| compound | space group | case | functional | remark | result | experiment |
|---|---|---|---|---|---|---|
| Co7 Ge3 Si3 Ti4 | R3m | neutral titanium-site vacancy (12-fold site), 34-atom supercell | HSE06 | - | DOS within ~0.4 eV of E_F 0.290 states/eV per atom | - |
| Ag1 In12 Mg3 | P4/mmm | neutral indium-site vacancy (site 3 of 5), 32-atom supercell | PBEsol | - | DOS within ~0.4 eV of E_F 0.436 states/eV per atom | - |
| alpha-gadolinium sesquisulfide | - | arsenic-on-sulfur substitution (site 3 of 3), site fraction 1/24 | HSE06 | - | calculated width of the largest electronic gap close to E_F 0.720 eV; calculated gap between the highest occupied and lowest unoccupied levels 0.720 eV; net spin magnetization integrated over the cell 113 μ_B; largest atomic spin magnetic moment 7.069 μ_B | undoped Gd2S3 (phase not stated): band gap = 2.55 eV |
| Ag2 Mg1 Se4 Te1 | Imma | neutral magnesium-site vacancy, 32-atom supercell | r2SCAN | - | DOS within ~0.4 eV of E_F 0.307 states/eV per atom | - |
| CrB-type manganese monoboride | - | (001) facet, slab thickness = 13.2 Å | HSEsol | - | calculated bandgap energy 0.0 eV | bulk MnB (Pnma): band gap = 0 eV (a metal, no gap) |
| RhCu4Zn5 | P4/mmm | (101) surface, 5.8 Å film | vdW-DF-cx | doubtful: it includes the strain energy of another functional's geometry | γ_surf 2.2 J/m2 | - |
| Ge1 O6 Pd2 | - | fluorine-on-oxygen substitution (next to 2 Ge and 1 Pd) in a sheet, site fraction 1/30 | HSE06 | - | substitutional energy -1.2 eV | - |
| Ca1 Mn1 O1 S1 | Cmc21 | neutral manganese interstitial, 32-atom supercell | HSE06 | not the ground state | calculated width of the largest electronic gap close to E_F 0.940 eV; calculated gap between the highest occupied and lowest unoccupied levels 0.940 eV; net spin magnetization integrated over the cell 43 μ_B; largest atomic spin magnetic moment 4.183 μ_B | - |